DFT results

With r²SCAN, we obtain for FeNiRh<sub>2</sub>Pt (P2<sub>1</sub>/m) a V<sub>zz</sub>(Pt) of -1.06 ×10²¹ V/m² and a η of the EFG at Pt of 0.68.
With r²SCAN, we obtain for Pd<sub>4</sub>AuIn (C2/m) a V<sub>zz</sub>(Au) of 9.92 ×10²¹ V/m², a η of the EFG at Au of 0.29, an Au quadrupolar coupling constant C<sub>Q</sub> (absolute value) of 131 MHz and a highest Au NQR frequency of 66.5 MHz.